| Compound | System | Functional | Remark | Isotropic part of the ⁶⁷Zn hyperfine interaction [MHz] | ⁶⁷Zn HFC tensor principal value of least magnitude [MHz] | Intermediate-magnitude principal value of the ⁶⁷Zn hyperfine tensor [MHz] | ⁶⁷Zn hyperfine principal value (largest in magnitude) [MHz] |
|---|---|---|---|---|---|---|---|
| underdense amorphous InGaZnO4 of density 5.53 g/cm³ | Zn atom (neighbours O at 1.91, 1.93, 2.07 and 2.08 Å; nearest metal Ga at 2.81 Å; 3.98 Å from the defect) at interstitial H (charge 0; as H on metal; nearest metals Zn at 1.7 Å, In at 2.4 Å, Zn at 2.7 Å, Zn at 3.0 Å and Zn at 3.8 Å) | HSE06 on r2SCAN geometries | a learned potential made the glass; the structure isn't a minimum in HSE06; the isotropic part lacks core polarization; this form is never the stable one in HSE06 | 7.3 | 6.0 | 6.8 | 9.1 |